rhombohedral ordered Sc$_{0.8}$In$_{0.2}$N [R-3m, no. 166], uniaxial strain ε = -0.5% along [11-20]
functional: PET-OMAD-S (machine-learned potential)
energy relative to the unstrained cell: 0.309 meV/atom
uniaxial stress, positive in tension: -1.758 GPa

tetragonal ordered Sn$_{0.5}$Ge$_{0.5}$ [I-4m2, no. 119], uniaxial strain ε = +2% along [110]
functional: DFT-LDA
volume: 22.8 Å³/atom

rhombohedral H$_3$Cu$_2$O$_3$I [R-3m, no. 166]
functional: r2SCAN meta-GGA
net moment: 0.22 μB/atom

rhombohedral FeCoSi$_4$ [R-3m, no. 166], under biaxial strain of -2.4% in the (0001) plane
functional: GGA-PBE
remark: doubtful
energy relative to the unstrained cell: 10.92 meV/atom

rhombohedral ordered Ge$_{0.75}$Si$_{0.25}$O$_2$ [R-3, no. 148], under biaxial strain of +2.4% in the (0001) plane
functional: GGA-PBEsol
remark: without LO-TO splitting
top optical phonon: 709 cm-1

LaPt2GeSi [Pmm2], +4.5% biaxial strain in the (100) plane
functional: PET-OMat-S (machine-learned potential)
energy relative to the unstrained cell: 40.53 meV/atom
mean in-plane stress, positive in tension: 7.122 GPa

rhombohedral CoMn [R-3m, no. 166], same cell size and shape as CoAl
functional: GGA-PBE
density of states within about 0.2 eV of the Fermi level: 1.303 states/eV per atom
mean Fermi velocity: 2.931 10⁵ m/s
spin polarisation near the Fermi level: 36.79 %
largest spin moment on one atom: 2.401 μB

MoReS$_2$Se$_2$, nanosheet, under an in-plane biaxial strain of +1.5%
functional: PBE+SOC
density of states within about 0.2 eV of the Fermi level: 0.524 states/eV per atom